Calculated properties

zinc-blende InP in F-43m, Cd on In's site next to interstitial H, charge 0, atom: P with 1 H at 1.41 Å and 3 In at 2.57 Å, 1.4 Å from the defect
functional: r2SCAN ΔSCF
remark: such values missed their lab check, which had only other elements; one k-point can split like atoms by about 0.3 eV
P 2p BE shift vs. pristine crystal: 0.66 eV
initial-state term of ΔEB(P 2p) (defective minus perfect crystal): 0.39 eV
final-state relaxation contribution to the P 2p BE shift from the perfect-lattice value: 0.27 eV

zinc-blende gallium(III) phosphide, antimony on the gallium site, charge 0, atom: P with 3 Ga at 2.32 to 2.36 Å and 1 Sb at 2.63 Å, 2.6 Å from the defect
functional: r2SCAN ΔSCF
remark: such values missed their lab check, which had only other elements; one k-point can split like atoms by about 0.3 eV
P 2p BE shift vs. pristine crystal: -0.51 eV
initial-state term of ΔEB(P 2p) (defective minus perfect crystal): -0.19 eV
final-state relaxation contribution to the P 2p BE shift from the perfect-lattice value: -0.32 eV

HfSiO4 in I41/amd, P on Si's site, charge -1, atom: P with 3 O at 1.57 to 1.59 Å and 1 Si at 2.31 Å, part of the defect
functional: HSE06 ΔSCF on r2SCAN geometries
remark: such values missed their lab check, which had only other elements
P 2p XPS chemical shift vs. P on the Si site (q = +1): -2.77 eV

zircon-type ZrSiO4, phosphorus on the silicon site complexed with a zirconium vacancy defect, charge -1, atom: P with 4 O at 1.50 to 1.57 Å, part of the defect
functional: HSE06 ΔSCF on r2SCAN geometries
remark: such values missed their lab check, which had only other elements
P 2p XPS chemical shift vs. P on the Si site (q = +1): -1.14 eV

zinc-blende SiGe in F-43m, No. 216, gallium on the silicon site complexed with phosphorus on the germanium site, an ordered alloy, charge 0, atom: P with 3 Si at 2.33 Å and 1 Ga at 2.44 Å, part of the defect
functional: r2SCAN ΔSCF
remark: such values missed their lab check, which had only other elements; one k-point can split like atoms by about 0.3 eV
P 2p XPS chemical shift vs. P on the Ge site (q = +1): -0.67 eV
P 2p BE shift due to initial-state effects, relative to the P-on-Ge defect at q = +1: -0.70 eV
final-state relaxation contribution to the P 2p BE shift (reference: P on the Ge sublattice at charge +1): 0.03 eV